First-principles data

PBEsol predicts that Ba1 H3 N1 O6 Sr1 [P-6, No. 174] has a m_e* of 2.72 m_e.
LDA predicts that the (11-20) surface of YAlN2 [R-3m] (4.8 Å film) has an ionization energy of 3.52 eV.
PET-MAD-S 1.6 (machine-learned potential) gives S1 Se1 Zn2 [R3m, No. 160] a formation energy per atom of -0.94 eV atom⁻¹.
PBE gives the neutral Se vacancy (site 3 of 3) in a sheet of As4 S3 Se3 (periodic cell with 30 atoms) a calculated largest energy gap near the Fermi level of 0.989 eV and a calculated gap between the highest occupied and lowest unoccupied levels of 0.989 eV.
PBEsol gives the (111) facet of strontium hydride [Fm-3m, No. 225] (16.9 Å slab) a conduction band minimum below the vacuum level of 2.93 eV.
revPBE+D3(BJ) gives Mg3Zn2HgO6 [C2] (remark: doubtful: it includes the strain energy of another functional's geometry) a formation energy per atom of -1.78 eV atom⁻¹.
vdW-DF-cx predicts that the neutral Ti vacancy in Al9 Nb1 Ti2 [C2/m, No. 12] (periodic cell with 36 atoms) has a DOS within ~0.4 eV of E_F of 0.357 states/eV per atom.
HSE06@PBE predicts that the (100) facet of Mg2 N4 Si1 Sn1 [I-4, No. 82] (4.7 Å slab) has a conduction band minimum below the vacuum level of 3.51 eV.
PBEsol gives Ga1 In3 P4 [P-43m, No. 215] a formation energy per atom of -0.24 eV atom⁻¹.
PET-MAD-S 1.6 (machine-learned potential) predicts that a neutral As-on-Ag antisite in Ag1 As1 Sr1 [P63/mmc, No. 194] (24-atom cell, μ_i = μ_i(pure element)) has a ΔE_f of 0.82 eV.
PBE gives La1 Nb2 O8 Y1 [C2, No. 5] a calculated largest energy gap near the Fermi level of 3.736 eV and a calculated gap between the highest occupied and lowest unoccupied levels of 3.736 eV.
PBEsol gives the (100) facet of anti-Ruddlesden–Popper Ca4As2O (11.2 Å slab) a work function Φ of 2.95 eV.